Calculated properties

decomposition of adsorbed Mo(C₆H₆)₂ to adsorbed Mo(C₆H₆) and adsorbed C₆H₆ on Mo(110) with 11.4 preadsorbed H atoms per nm², slab cell with a surface area of 1.75 nm²
functional: harmonic transition-state theory on optB88-vdW//rev-vdW-DF2
remark: the same calculation in rev-vdW-DF2 missed its lab check on clean surfaces' barriers; DFT didn't follow the whole path; may be too fast, as any rise to the separated fragments isn't counted
log10 of the forward rate constant in s⁻¹ (200 °C): 1.0
log10 of the forward rate constant in s⁻¹ (300 °C): 2.9
log10 of the forward rate constant in s⁻¹ (400 °C): 4.3

the reaction MoI4* + SiH3* → MoI3* + SiH3I* on Si-terminated tetragonal MoSi2(112)
functional: harmonic transition-state theory on RPBE//rev-vdW-DF2
remark: a lower path, on which other bonds change too, may exist; no saddle, as the path falls straight to the products; further bonds break past the saddle
log10 of the forward rate constant in s⁻¹ (200 °C, per site at unit coverages): 4.6
log10 of the forward rate constant in s⁻¹ (300 °C, per site at unit coverages): 5.7
log10 of the forward rate constant in s⁻¹ (400 °C, per site at unit coverages): 6.4
log10 of the backward rate constant in s⁻¹ (300 °C, per site at unit coverages): -1.4